At the r²SCAN+rVV10 level, trigonal La$_6$Ag$_2$Zn in P$\bar{3}$m1 shows a heat of formation of -0.13 eV per atom.